Simulation summary

PZT 50/50 (Pb2ZrTiO6) (No. 99)
functional: r2SCAN
electron effective mass: 1.15 m_e

cadmium metagermanate (CdGeO3) (No. 163)
functional: r2SCAN
electron effective mass: 0.23 m_e

Sr3In2As4 (No. 15)
functional: r2SCAN+rVV10
electron effective mass: 0.20 m_e

MnAgAs (P4/nmm)
functional: r2SCAN
electron effective mass: 0.13 m_e